Computed values

| compound | symmetry | method | result |
|---|---|---|---|
| C8H6O6Pb | P-1, No. 2 | r2SCAN+rVV10 | elastic constant (C44) 28.5 GPa; elastic constant (C55) 7.0 GPa; elastic constant (C66) 10.8 GPa; elastic constant (C14) -0.6 GPa; elastic constant (C15) 1.8 GPa; elastic constant (C16) 2.9 GPa |
| Hf2 Mn9 Sc1 | P1, No. 1 | r2SCAN | elastic constant (C45) -0.8 GPa; elastic constant (C46) -2.4 GPa; elastic constant (C56) 1.6 GPa |
| Co6 Ni1 P4 | P-6m2, No. 187 | r2SCAN | elastic constant (C11) 379 GPa; elastic constant (C12) 174 GPa; elastic constant (C13) 169 GPa; elastic constant (C33) 317 GPa; elastic constant (C44) 96.7 GPa |
| Al1 Ba3 F9 | Pnma, No. 62 | r2SCAN | elastic constant (C44) 11.0 GPa; elastic constant (C55) 28.5 GPa; elastic constant (C66) 23.7 GPa |
| Au2 In1 Sn1 | Pmmn, No. 59 | r2SCAN | elastic constant (C44) 36.5 GPa; elastic constant (C55) 10.2 GPa; elastic constant (C66) 38.4 GPa |
| Cl6 O1 S6 Ta2 U1 | P-1, No. 2 | r2SCAN+rVV10 | elastic constant (C45) 0.6 GPa; elastic constant (C46) -0.6 GPa; elastic constant (C56) -1.7 GPa |
| Nd2 O11 Te4 | C2/c, No. 15 | r2SCAN | elastic constant (C11) 149 GPa; elastic constant (C12) 33.5 GPa; elastic constant (C13) 35.2 GPa; elastic constant (C22) 99.3 GPa; elastic constant (C23) 40.1 GPa; elastic constant (C33) 72.3 GPa |
| La4PTe2Se | P2/m | r2SCAN+rVV10 | elastic constant (C11) 112 GPa; elastic constant (C12) 34.7 GPa; elastic constant (C13) 52.4 GPa; elastic constant (C22) 114 GPa; elastic constant (C23) 52.1 GPa; elastic constant (C33) 98.6 GPa |
| B4 Ti1 V3 | Pmm2, No. 25 | r2SCAN | elastic constant (C44) 219 GPa; elastic constant (C55) 214 GPa; elastic constant (C66) 284 GPa |
| Al3 Ca2 Ir2 Zn1 | Cm, No. 8 | r2SCAN | elastic constant (C44) 59.8 GPa; elastic constant (C55) 30.5 GPa; elastic constant (C66) 29.8 GPa; elastic constant (C15) -2.9 GPa; elastic constant (C25) 0.9 GPa; elastic constant (C35) 6.0 GPa |
| La2 O2 Sb2 Ti1 Zn1 | P-4m2, No. 115 | r2SCAN | elastic constant (C11) 129 GPa; elastic constant (C12) 42.1 GPa; elastic constant (C13) 48.7 GPa; elastic constant (C33) 88.7 GPa; elastic constant (C44) 31.9 GPa; elastic constant (C66) 42.4 GPa |
| montebrasite (LiAl(PO4)(OH)) | - | r2SCAN | elastic constant (C45) 4.9 GPa; elastic constant (C46) 10.3 GPa; elastic constant (C56) 8.3 GPa |